Calculated properties

crystal, symmetry, case, theory, DOS within ~0.2 eV of EF [states/eV per atom]
tetragonal MoRh₆Sn, "P4/mmm, no. 123", keeping the MoRh₆Ga lattice, DFT-PBEsol, 0.617